Task: estimate the r²SCAN result for V3Rh (Pm-3n).
Answer: SC transition temperature (mu star = 0.10) 0.00 K and SC transition temperature (mu star = 0.16) 0.00 K

Task: estimate the r²SCAN result for cubic Laves phase CuBe2.
Answer: SC transition temperature (mu star = 0.10) 0.00 K and SC transition temperature (mu star = 0.16) 0.00 K

Q: What does r²SCAN give for C40 NbSi2 (P6422)?
A: The SC transition temperature (mu star = 0.10) is 0.67 K and the SC transition temperature (mu star = 0.16) is 0.00 K.

Task: estimate the r²SCAN result for the titanium arsenide Ti4As3 (I-43d).
Answer: SC transition temperature (mu star = 0.10) 9.8 K and SC transition temperature (mu star = 0.16) 5.6 K

Q: What does r²SCAN give for LaPdTl (P-62m)?
A: The SC transition temperature (mu star = 0.10) is 2.6 K and the SC transition temperature (mu star = 0.16) is 1.2 K.

Q: What does r²SCAN give for the Ba-Ag compound BaAg (Pnma)?
A: The SC transition temperature (mu star = 0.10) is 0.00 K and the SC transition temperature (mu star = 0.16) is 0.00 K.

Q: What does r²SCAN give for the Hf-Ag compound HfAg (P4/nmm)?
A: The SC transition temperature (mu star = 0.10) is 0.00 K and the SC transition temperature (mu star = 0.16) is 0.00 K.

Q: What does r²SCAN give for the lanthanum cobalt nickel arsenide LaCoNiAs2 (P4/nmm)?
A: The SC transition temperature (mu star = 0.10) is 1.1 K and the SC transition temperature (mu star = 0.16) is 0.26 K.

Q: What does r²SCAN give for Ni3PtSi4 (P21/m)?
A: The SC transition temperature (mu star = 0.10) is 0.00 K and the SC transition temperature (mu star = 0.16) is 0.00 K.

Q: What does r²SCAN give for C14 Laves phase CsNa2?
A: The SC transition temperature (mu star = 0.10) is 0.00 K and the SC transition temperature (mu star = 0.16) is 0.00 K.

Task: estimate the r²SCAN result for Sc3Sb2Te (P6_3/mmc).
Answer: SC transition temperature (mu star = 0.10) 0.00 K and SC transition temperature (mu star = 0.16) 0.00 K

Task: estimate the r²SCAN result for α-Ce (Fm-3m).
Answer: SC transition temperature (mu star = 0.10) 0.00 K and SC transition temperature (mu star = 0.16) 0.00 K